Calculated properties

Calculations on an In atom (bonded to 5 O and 1 H; to 5 O without the defect; 2.04 Å from the defect) at interstitial H (charge -1; as H on metal; nearest metals Ga at 1.6 Å, In at 2.0 Å, Ga at 2.7 Å, In at 2.7 Å and Ga at 3.3 Å) in non-crystalline In-Ga oxide of metal composition In:Ga = 1:1 with LAK on r2SCAN geometries (remark: such values missed their lab check, which had only other elements; a learned potential made the glass; usually not the lowest form at this charge) yield a quadrupole coupling C_Q of ¹¹⁵In of 180 MHz.
With HSE06, we obtain for missing O atom with 2 H atoms added, near the boundary of amorphous Al$_2$O$_3$ on amorphous SiO$_2$ (1.7 Å into the amorphous SiO2 from interface 1) (remark: one site in one model; the passivant doesn't stay bonded at the defect; includes a wider rearrangement of the stack; an unsure charge correction; this method missed its lab check) a transition level above valence band of amorphous Al2O3 (+4/+2) of 1.64 eV.
Calculations on a Sc-on-Al substitution complexed with a B-on-Al substitution in wurtzite AlN (charge +1, spin 1/2, about Cs symmetry, nucleus: Al with 4 N at 1.88 to 1.90 Å, 4.61 Å from the atom with the most spin, mean of 2 alike) with r2SCAN on HSE06 geometries (remark: the isotropic part lacks core polarization) yield an isotropic ²⁷Al hyperfine coupling a of 4.04 MHz and an axial ²⁷Al hyperfine coupling b (A∥ = a + 2b) of 1.31 MHz.
With r2SCAN+rVV10 with HSE06 band edges, we obtain for a Mn-on-Cd substitution in zinc-blende CdTe (F$\bar{4}$3m, cubic) (with the pure elements as reservoirs) (remark: not checked against measurements) a formation energy with Fermi level in mid gap of -0.14 eV and a most stable charge with Fermi level in mid gap of 0.00 e.
With r2SCAN, we obtain for an O atom (bonded to 3 In; 3.61 Å from the defect) at an O vacancy with one H 2.6 Å away (charge -1; as H on metal; the missing O was bonded to 3 In; the metals nearest to the vacant site are In at 1.6 Å, In at 2.2 Å, In at 2.5 Å, In at 2.8 Å and Ga at 3.0 Å) in non-crystalline In-Ga oxide of metal composition In:Ga = 3:1 (remark: not checked against measurements; a learned potential made the glass; it may ionize in a larger cell; metals trap two of the electrons, and in HSE06 such forms are almost never as stable as charge +1; without the cell's charged background, about 0.2 eV higher per unit of positive charge; with the core hole its sign may differ) an initial-state O 1s binding-energy shift (relative to its element's mean in the defect-free film) of -0.67 eV and an initial-state O 1s binding-energy shift (relative to the same atom without the defect) of -0.04 eV.
With r2SCAN+rVV10, we obtain for an orthorhombic (Pca2_1) HfO$_2$(111) ferroelectric capacitor with Ru(0001) electrodes at zero bias (6 cation planes thick, hcp Ru strained to fit the film, abrupt single-domain model, polarization counted from cubic fluorite, with 1 O removed for each outermost cation at its top interface, polarized away from the top interface) (remark: not checked against measurements) an out-of-plane electric field in the film (negative if it opposes the polarization) of 3.0 MV/cm.
With G0W0@ωB97X-D3(BJ)//ωB97X-D3(BJ), we obtain for gaseous Zr(tBu)(OMe)3 (name: (tert-butyl)trimethoxozirconium) (remark: not checked against measurements) a binding energy of occupied level 7 (counted from the highest, with levels of like energy grouped) of 13.2 eV, a binding energy of occupied level 8 (counted from the highest, with levels of like energy grouped) of 14.5 eV, a binding energy of occupied level 9 (counted from the highest, with levels of like energy grouped) of 14.8 eV, a binding energy of occupied level 10 (counted from the highest, with levels of like energy grouped) of 15.0 eV, a binding energy of occupied level 11 (counted from the highest, with levels of like energy grouped) of 15.3 eV and a binding energy of occupied level 12 (counted from the highest, with levels of like energy grouped) of 15.3 eV.
Calculations on a Ta-on-W substitution complexed with an O-on-Se substitution in 2H-WSe$_2$ (2H polytype, at the measured lattice, charge -1, Cs symmetry, local vibrational mode: the 3rd highest of 4) with r2SCAN yield an isotope shift of the harmonic wavenumber (¹⁸O in place of ¹⁶O at the defect's O) of -26.7 cm-1.
Calculations on a Ga atom (bonded to 4 O; 3.98 Å from the defect) at an O vacancy holding one H (charge -1; as H on metal; the missing O was bonded to 1 In and 2 Ga; nearest metals Ga at 1.8 Å, In at 2.1 Å, Ga at 2.1 Å, Ga at 3.4 Å and Ga at 3.6 Å) in non-crystalline In-Ga oxide of metal composition In:Ga = 1:5 with r2SCAN (remark: such values missed their lab check; a learned potential made the glass; metals trap two of the electrons, and in HSE06 such forms are almost never as stable as charge +1; the sign means little, as η is near 1) yield a quadrupole coupling C_Q of ⁷¹Ga of 17.8 MHz and a field-gradient asymmetry η of 0.93.
With r2SCAN, we obtain for an O atom (neighbours Ga at 1.77 Å (which has 4 O), Zn at 1.92 Å (4 O), Zn at 2.11 Å (4 O); 2.22 Å from the defect) at an O vacancy holding one H (charge +1; as H on metal; the missing O was bonded to 2 Ga and 2 Zn; nearest metals Zn at 1.8 Å, Ga at 1.9 Å, Ga at 2.4 Å, Zn at 2.4 Å and Ga at 3.5 Å) in amorphous 1:3:6 indium-gallium-zinc oxide (remark: such values missed their lab check; a learned potential made the glass) a quadrupole coupling C_Q of ¹⁷O of -4.18 MHz and a field-gradient asymmetry η of 0.79.
With PBEsol, we obtain for WC (P$\bar{6}$m2, hexagonal) (WC-type structure, in tension along [10-11], other stresses relaxed) a true tensile stress (at 1% tensile strain) of 6.68 GPa, a true tensile stress (at 2.5% tensile strain) of 16.1 GPa, a true tensile stress (at 5% tensile strain) of 29.7 GPa, a true tensile stress (at 7.5% tensile strain) of 40.5 GPa, a true tensile stress (at 10% tensile strain) of 47.6 GPa and a true tensile stress (at 12.5% tensile strain) of 49.6 GPa.
With r2SCAN+rVV10, we obtain for Mg-Zr co-doped wurtzite Al$_{0.75}$Sc$_{0.25}$N with 4.17% Mg and 4.17% Zr on the cation sites (stress-free, one quasi-random Al32Sc12Zr2Mg2N48 cell, uniform polarization reversal through the layered hexagonal structure) (remark: this method missed its lab check; real films switch at far lower fields) an intrinsic coercive field from the path's steepest slope (forward) of 13.2 MV/cm and an intrinsic coercive field from the path's steepest slope (backward) of 12.0 MV/cm.
Calculations on a (V_O + 2H) defect near the interface of HfSiO$_4$ with the Si(001) substrate (0.4 Å into the amorphous HfSiO4 from interface 1, the upper (001) face of Si against HfSiO4) with HISS (remark: one site in one model; a lower structure may be missing; its depth differs with its charge; not checked against measurements) yield a binding energy (positive if bound) relative to 2 free H atoms (charge +2 before and after) of 5.68 eV and a binding energy (positive if bound) relative to 2 free H atoms (Fermi level at the VBM of Si) of 5.68 eV.
With HISS, we obtain for a H interstitial complexed with a Ti-on-Si substitution in beta-Si$_3$N$_4$ (net spin 0 μB at charge -1 and 1 μB at charge -2) a mass-weighted displacement ΔQ between the charge states (-1/-2) of 1.11 amu^½ Å and a largest displacement of an atom between the charge states (-1/-2) of 0.10 Å.
With r2SCAN, we obtain for Bi on B's site in cubic BAs (F-43m) (charge 0) (remark: such values missed their lab check, which had only other elements; one k-point can split like atoms by about 0.3 eV) an initial-state B 1s binding-energy shift from the perfect crystal (mean over 3 atoms 3.4 Å from the defect's centre) of 0.13 eV, an initial-state B 1s binding-energy shift from the perfect crystal (mean over 6 atoms 3.5 Å from the defect's centre) of 0.11 eV and an initial-state B 1s binding-energy shift from the perfect crystal (mean over 3 atoms 3.6 Å from the defect's centre) of 0.17 eV.
With PBEsol on HSE06 geometries, we obtain for a Ta-on-Ga substitution in monoclinic Ga$_2$O$_3$ (charge +1, spin 1/2, on the Ga site with 6 O at a mean 2.00 Å, about Cs symmetry, nucleus: Ga with 4 O at 1.82 to 1.89 Å, 3.49 Å from the atom with the most spin, mean of 2 alike) (remark: sensitive to the k-mesh) a quadrupole coupling eQVzz/h of ⁶⁹Ga of 19.8 MHz and a net spin on the atom (in its Voronoi cell) of 0.001 electrons.